DFT results

We ran r2SCAN with HSE06 band edges on magnesium-site cobalt (Co_{Mg}) in cubic ordered Mg₀.₂₅Zn₀.₇₅Se (P-43m) (chemically ordered alloy, growth conditions giving the lowest formation energy, Δμ(Co) = -0.13 eV, Δμ(Mg) = -2.42 eV with respect to elemental Co and Mg) (remark: not checked against measurements) and found that its defect formation energy ΔH_D,q (q = 0, E_F = E_V) is -0.03 eV, its defect formation energy ΔH_D,q (q = -1, E_F = E_V) is 2.46 eV and its energy of defect formation with the Fermi level at the gap centre is -0.03 eV.